{"formula": "pristine Pt(111)", "case": "ordered monolayer of the alcohol C12H26O (R-OH → RO* + ½ H2, R = dodecyl), 5 molecules per nm², 1 per cell", "xc": "rev-vdW-DF2", "remark": "this kind of calculation missed its lab check; such changes were mostly too negative", "ΔΦ [eV]": -1.34}
{"formula": "pristine Ru(0001)", "case": "ordered monolayer of the thiol C6HF5S (R-SH → RS* + ½ H2, R = pentafluorophenyl), 2.65 molecules per nm², 1 per cell", "xc": "optB88-vdW on rev-vdW-DF2 geometries", "remark": "this kind of calculation missed its lab check; such changes were mostly too negative; noisy by about 0.05 eV; a ring has leant over, and binds through its carbons", "ΔΦ [eV]": 0.37}
{"formula": "bare WC(0001), ending in W", "case": "ordered monolayer of the phosphonic acid C6H7O3P (R-PO(OH)2 → RPO3H* + ½ H2, R = phenyl), 4.55 molecules per nm², 2 per cell", "xc": "BEEF-vdW on rev-vdW-DF2 geometries", "remark": "this kind of calculation missed its lab check; such changes were mostly too negative", "ΔΦ [eV]": -2.83}
{"formula": "pristine Co(0001)", "case": "ordered monolayer of the amine C10H6F17N (R-NH2 → RNH2*, R = 1H,1H,2H,2H-perfluorodecyl), 3.17 molecules per nm², 1 per cell", "xc": "optB88-vdW on rev-vdW-DF2 geometries", "remark": "this kind of calculation missed its lab check; such changes were mostly too negative; noisy by about 0.05 eV", "ΔΦ [eV]": -1.32}
{"formula": "bare tetragonal SrTiO3(001), TiO2-ended", "case": "ordered monolayer of the alcohol C18H38O (R-OH → RO* + H*, R = octadecyl, H* on a surface anion), 4.95 molecules per nm², 3 per cell", "xc": "BEEF-vdW on rev-vdW-DF2 geometries", "remark": "this kind of calculation missed its lab check; such changes were mostly too negative; protons moved, so the layer isn't quite the equation's product", "change in work function after coating, taken as the vacuum-level step with band bending neglected [eV]": -0.86}
{"formula": "bare W(110)", "case": "ordered monolayer of the carboxylic acid C12H24O3 (R-COOH → RCOO* + ½ H2, R = 11-hydroxyundecyl), 4.04 molecules per nm², 2 per cell", "xc": "BEEF-vdW on rev-vdW-DF2 geometries", "remark": "this kind of calculation missed its lab check; such changes were mostly too negative; a carboxylate has bent over, and binds through its carbon too", "ΔΦ [eV]": -1.90}
{"formula": "pristine Ir(111)", "case": "ordered monolayer of the amine C6H7N (R-NH2 → RNH2*, R = phenyl), 5.24 molecules per nm², 2 per cell", "xc": "BEEF-vdW on rev-vdW-DF2 geometries", "remark": "this kind of calculation missed its lab check; such changes were mostly too negative; not every molecule is bonded to the surface", "ΔΦ [eV]": -2.12}
{"formula": "pristine Ta(110)", "case": "ordered monolayer of the amine C12H27N (R-NH2 → RNH2*, R = dodecyl), 4.35 molecules per nm², 1 per cell", "xc": "optB88-vdW on rev-vdW-DF2 geometries", "remark": "this kind of calculation missed its lab check; such changes were mostly too negative; noisy by about 0.05 eV", "ΔΦ [eV]": -2.83}
{"formula": "bare (100) surface of TiN", "case": "ordered monolayer of the alcohol C8H18O (R-OH → RO* + ½ H2, R = octyl), 3.74 molecules per nm², 1 per cell", "xc": "optB88-vdW on rev-vdW-DF2 geometries", "remark": "this kind of calculation missed its lab check; such changes were mostly too negative; noisy by about 0.05 eV", "ΔΦ [eV]": 0.05}
{"formula": "pristine Ag(111)", "case": "ordered monolayer of the sulfonic acid C4H10O3S (R-SO3H → RSO3* + ½ H2, R = butyl), 3.47 molecules per nm², 1 per cell", "xc": "rev-vdW-DF2", "remark": "this kind of calculation missed its lab check; such changes were mostly too negative", "ΔΦ [eV]": -0.74}
{"formula": "bare (100) surface of ZrN", "case": "ordered monolayer of the carboxylic acid C9H18O2 (R-COOH → RCOO* + ½ H2, R = octyl), 4.77 molecules per nm², 1 per cell", "xc": "optB88-vdW on rev-vdW-DF2 geometries", "remark": "this kind of calculation missed its lab check; such changes were mostly too negative; noisy by about 0.05 eV", "ΔΦ [eV]": 0.20}
{"formula": "bare (100) surface of MgO", "case": "ordered monolayer of the amine C8H19N (R-NH2 → RNH2*, R = octyl), 4.55 molecules per nm², 2 per cell", "xc": "r2SCAN+rVV10 on rev-vdW-DF2 geometries", "remark": "this kind of calculation missed its lab check; such changes were mostly too negative", "change in work function after coating, taken as the vacuum-level step with band bending neglected [eV]": -1.53}